Simulation summary

Crystal; Symmetry; Case; Theory; Remark; Result
w-aluminum nitride; -; (Be_Al + Mg_Al) complex, charge 0, spin 1, about C1 symmetry, nucleus: N with 3 Al at 1.88 to 1.89 Å, with the most spin; HSE06; -; p-orbital spin population in the atom's PAW sphere 0.490 electrons
(101) facet of SiO2 in the α-cristobalite phase capped with 4.9 NH2 per nm²; -; "O atom (in O2; bonded to O; accepting an H bond from N) of reacted O3 (split into H2NO (with NH2 from the slab, with no bond to the surface) and O2 (on Si)), coverage 0.61 per nm²"; r²SCAN ΔSCF on r²SCAN+rVV10 geometries; "its lab check passed, but had no case like this; one of several forms of this termination; the surface is metastable, as it has a lower form; other products may be lower; less sure, as electrons probably drifted into a level that the hole pulls down"; "O 1s core ionization energy (relative to the vacuum level of the surface with no adsorbate, calibrated using one experimental peak) 536.66 eV; XPS chemical shift of O 1s from the substrate component 0.30 eV; final-state contribution to the O 1s core-level shift relative to the substrate peak -1.42 eV"
Sn–O bond cleavage in Sn(OH)-OSnOH (a cluster model of SnO) by HF2⁻ in aqueous solution; -; 3 further explicit waters, etchant at 1 mol/L, a path on which the metal first binds the new group; LC-ωPBE-D3(BJ)/SMD//B3LYP-D4; "this method missed its lab check; includes the metal's uptake of water; the metal may hold too few waters; forms with a further bridge, which can be much lower, were left out"; "Gibbs free energy of association of the separated reactants into the reactant complex at 25 °C -70.2 kJ mol⁻¹; relative Gibbs energy of TS1 (Sn-F bond forming and H transfer, 25 °C, separated reactants taken as zero) -63.8 kJ mol⁻¹; ΔG(INT1) at 25 °C relative to separated reactants (scissile bond intact, incoming non-water ligand coordinated to the metal) -93.5 kJ mol⁻¹; ΔG(TS2) relative to separated reactants at 25 °C, Sn–F forms and Sn–O breaks -76.6 kJ mol⁻¹; second-intermediate free energy referenced to the free reactants (bond not yet broken, entering group other than water bonded to the metal, 25 °C) -108.1 kJ mol⁻¹; Gibbs energy ΔG of the post-reactive complex relative to the reactants at infinite separation (25 °C) -91.1 kJ mol⁻¹"
β-Si3N4(0001) bearing 6.0 NH2 groups and 6.0 NH groups per nm²; -; "reaction N-SiH2(NHtBu)* + NH2 → N-SiH2(NH2)* + NHtBu (ligand's substitution by a radical; following N-H* + SiH2(NHtBu)2 → N-SiH2(NHtBu)* + tBuNH2; the grafted Si is bonded to one NH of the surface), 1.50 nm² cell"; RPBE//r²SCAN+rVV10; "not checked against measurements; the surface has already gained unpaired spins"; adsorption energy before reaction, E(adsorbed) − E(separated) 0.01 eV
diffusion of the Ti vacancy along the coincidence interface of C54 TiSi2(001) with two sheets of graphene; -; matched at 1:4 surface cells, rotated by 0.1°, graphene strained by -2.8% and -3.4%, with a the shortest axis and c the longest; RPBE+D4; "the same calculation in r2SCAN missed its lab check; an idealized interface; may depend on the cell's width; its electronic state is unsure; its dispersion energy is unsure"; ΔE_seg (reference: same defect in bulk TiSi2, negative = segregation favored) -2.87 eV
reaction in which OH⁻, accompanied by N(CH3)4⁺, splits the Si–N bond of the silicon nitride model fragment Si(NHSiH3)(NH2)2-NHSiH3 in an aqueous medium; -; 3 further explicit waters, etchant at 1 mol/L, its parts already together, associative path; PBE0-D3(BJ)/SMD//B3LYP-D4; this method missed its lab check; "Gibbs free energy of association of the separated reactants into the reactant complex at 25 °C 20.9 kJ mol⁻¹; ΔG of TS1 for Si-O bond formation at 25 °C with respect to the separate reactants 51.1 kJ mol⁻¹; Gibbs energy change from the separated reactants to the first intermediate (adduct) at 25 °C 24.5 kJ mol⁻¹; Gibbs free energy change from the isolated reactants to the second transition state (hydrogen transfer) at 25 °C 51.1 kJ mol⁻¹; Gibbs energy ΔG of the 2nd intermediate (addition complex) relative to the infinitely separated reactants at 25 °C 51.9 kJ mol⁻¹; ΔG(INT3, adduct) vs. separated reactants at 25 °C 48.0 kJ mol⁻¹"
HI adsorbed on Si-terminated PtSi(011) (axes b < a < c) precovered with 6.3 I per nm²; -; 1.58 nm² cell; r²SCAN+rVV10//rev-vdW-DF2; "the same calculation in rev-vdW-DF2 missed its lab check on clean surfaces; the surface itself rearranges; an adsorbed state may be short-lived"; weakening of adsorption relative to the clean surface (positive if weaker) 0.03 eV
(-111) facet of monoclinic HfO2 hydroxylated to 2.3 terminal and 2.3 bridging OH sites per nm²; -; "band of the bend of OH bonded to two Hf (the lower in wavenumber of 2 such; 2 modes per cell) at the reacting site before the step O-H* + Si(nPr)Cl3 → O-Si(nPr)Cl2* + HCl, 1.3 nm² cell"; rev-vdW-DF2; such values missed their lab check in r2SCAN+rVV10; ω_harm (intensity-weighted mean) 939 cm-1
4H-SiC; P63mc; As on Si's site next to Cl on C's site, 4H polytype, charge -1, spin 1/2, on the hexagonal site of C and the hexagonal site of Si, about C1 symmetry, nucleus: C with 4 Si at 1.88 to 1.89 Å, 4.42 Å from the atom with the most spin; HSE06; -; "A_iso(¹³C) 24.9 MHz; ¹³C anisotropic hyperfine parameter b (A∥ = a + 2b) 1.25 MHz; spin-up minus spin-down electron count in the atom's Voronoi cell 0.014 electrons; spin-up minus spin-down s occupation in the atom's PAW sphere 0.004 electrons; p-orbital spin population in the atom's PAW sphere 0.006 electrons"
hexagonal lanthanum oxide; P-3m1, no. 164; (N_O + v_La) complex, charge -3, spin 1/2, on the O site with 6 La at a mean 2.73 Å, about C1 symmetry, nucleus: O with 4 La at 2.36 to 2.40 Å, 3.0 Å from the atom with the most spin; HSE06; -; "¹⁷O hyperfine coupling (Axx + Ayy + Azz)/3 -0.15 MHz; A_dip(¹⁷O) (A∥ = A_iso + 2A_dip) -0.89 MHz; eQV_zz/h at the ¹⁷O nucleus 0.31 MHz; ηQ 0.14; spin-up minus spin-down electron count in the atom's Voronoi cell 0.004 electrons; p-orbital spin population in the atom's PAW sphere 0.003 electrons"
protonolysis reaction RuO(NH2)2F2(g) + NH3(g) → RuO(NH2)3F(g) + HF(g); -; -; PBE0-D3(BJ)//ωB97X-D3(BJ) (ωB97X-V for some structures); the same calculation in ωB97M-V missed its lab check on activation energies; 298 K activation enthalpy for the singlet channel measured from the separated-reactant asymptote 20.5 kJ mol⁻¹
interstitial Ta in amorphous SiO2; -; charge +3, Fermi level at mid-gap, mean over cells' lowest sites; PBEsol on r²SCAN geometries; "not checked against measurements; a learned potential made the glass"; "dissolution energy relative to bulk Ta 6.28 eV; solution energy relative to a free tantalum atom -2.66 eV"